DFT results

At the PBE level, a (110)-oriented surface of cubic BAs (F-43m) (film thickness 10.2 Å) shows an EA of 4.73 eV.
At the r2SCAN+D3(BJ) level, the neutral S vacancy (site 2 of 6) in monoclinic WMo3S6Se2 (Cm) (24-atom cell, chemical potentials of the pure elements) shows an energy of formation of 3.58 eV.
According to PBE, a (11-20)-oriented surface of rhombohedral MgZn4Te5 (R3m) (film thickness 4.4 Å) has an ionization energy of 5.51 eV.
According to MACE-MPA-0 (machine-learned potential), the neutral Na vacancy (site 2 of 2) in trigonal NaS (P31m) (36-atom supercell, S-rich conditions) has an energy of formation of 0.33 eV.